Calculated properties

When L12 MnZn3(110) surface is calculated with DFT (r2SCAN), the work function is 4.35 eV.